Computed values

According to r2SCAN, Al-terminated θ-CuAl2(100) with 15.6 O atoms per nm², deposited at random and annealed (mean of 2 samples, cut with its top layer 1.09 Å above the next (Al) layer, 115 Å² surface cell) (remark: the bare face reconstructs in this cell) has a mean Al-O bond length between added atoms and the substrate of 1.80 Å.
At the HSE06 on r2SCAN geometries level, an In atom (bonded to 5 O at 2.10 to 2.22 Å) in amorphous In-Ga-Zn oxide (In:Ga:Zn = 10:1:1) (defect-free, quenched sample 1) (remark: such values missed their lab check, which had only other elements; a learned potential made the glass) shows a quadrupole coupling C_Q of ¹¹⁵In of -126 MHz.
According to PBEsol ΔSCF on r2SCAN+rVV10 geometries, an N atom (in C8H21HfN2; bonded to 2 C and Hf; one of 2 alike) of the adsorbed product of the step O-Hf(NEt2)3* → O-HfH(NEt2)2* + EtN=CHMe (earlier: Hf(NEt2)4 binds at O-H and loses NEt2 as HNEt2) on α-cristobalite SiO2(101) slab with single (Q3) silanols at a coverage of 4.9 nm⁻² (coverage 0.61 per nm²) (remark: not checked against measurements; the product may have lower forms) has a core-level N 1s binding-energy shift (relative to N bonded to 2 C and Hf in gaseous Hf(NEt2)4) of 0.20 eV.
At the r2SCAN level, interstitial N2 in a-InGaZnO with In:Ga:Zn = 5:1:3 (at a site beside a void where it rests at charge 0 as an N2 molecule, with N bonded to Zn at 2.18 Å, and N bonded to In at 2.53 Å, Fermi level at the conduction band minimum, against N2 gas) (remark: a learned potential made the glass; not checked against measurements; without dispersion; one site in one model) shows a formation energy (charge 0) of 1.34 eV.
At the r2SCAN+rVV10 level, anatase TiO2:Ge (3 Ge_Ti per 8 f.u.) (one quasi-random cell, stress-free, space group P2, the ideal anatase cell's axes a ≤ b) (remark: not checked against measurements) shows a lattice constant a of 3.739 Å, a lattice constant b of 3.739 Å, a lattice constant c of 9.429 Å, a volume per formula unit of 32.96 Å³ and a largest deviation of a cell angle from 90° of 0.2 degrees.
According to ωB97X-D3(BJ), gaseous MgF(OH)⁺ (doublet, cation of: fluoro(hydroxo)magnesium) has a zero-point energy of 0.332 eV.
At the HSE06 level, La_Hf in ordered Hf0.5Zr0.5O2 (Pc) (polar orthorhombic phase, Hf and Zr in alternate (001) planes, charge +2, spin 3/2, about C1 symmetry, nucleus: O with 2 Hf at 2.14 to 2.19 Å, 1 O at 2.29 Å and 1 Zr at 2.31 Å, with the most spin) (remark: a lower, rearranged state exists; the defect's images may have set the spin's place) shows a principal ¹⁷O hyperfine value (smallest in size) of 11.0 MHz, a principal ¹⁷O hyperfine value (middle in size) of 13.3 MHz, a principal ¹⁷O hyperfine value (largest in size) of -83.6 MHz and a core-polarization part of the isotropic ¹⁷O hyperfine coupling of 28.2 MHz.
According to r2SCAN+rVV10, the ligand transfer F* + HCl → Cl* + HF, which hands Cl to a top Zr atom (originally bonded to 6 F) on β-ZrF4(100) slab (1.54 nm² cell) has a zero-point correction to the activation barrier (from the adsorbed state) of -0.06 eV, a zero-point correction to the transition-state energy (relative to the separated reactants) of 0.02 eV, a zero-point correction to the adsorption energy before reaction of 0.08 eV and a zero-point correction to the reaction energy (from the separated reactants to the separated products) of 0.05 eV.
At the r2SCAN level, the H_i-Be_Si associate in 4H-SiC (4H polytype, charge -1, nearly C3v symmetry, local vibrational mode: the 4th highest of 4, in a phonon gap) (remark: its lab check passed, but had no case like this) shows a harmonic wavenumber of 647 cm-1.
According to r2SCAN+rVV10, the reaction phenol → OPh* + H* (by O-H scission) on bare Mo(110) (1.12 nm² cell) (remark: not checked against measurements) has a reaction energy (from the separated reactants to the adsorbed products, with the surface annealed) of -4.19 eV.
According to HSE06 on r2SCAN geometries, a Zn atom (bonded to 4 O; to 5 O without the defect; 2.41 Å from the defect) at an O vacancy holding two H (charge +2; as one H on metal and a hydroxyl; the missing O was bonded to 1 In and 3 Zn; nearest metals Zn at 2.0 Å, Zn at 2.3 Å, Zn at 2.4 Å, In at 2.4 Å and Zn at 3.2 Å) in amorphous In-Zn oxide (In:Zn = 1:3) (remark: such values missed their lab check; a learned potential made the glass) has a quadrupole coupling C_Q of ⁶⁷Zn of -26.6 MHz.
According to r2SCAN+rVV10, SnMe4 adsorbed on hydroxylated α-Al2O3(0001), with 15.3 bridging OH per nm² (coverage 0.73 per nm², intact) has a net Bader charge on the adsorbate of 0.00 e and a vacuum level shift on adsorption of 0.02 eV.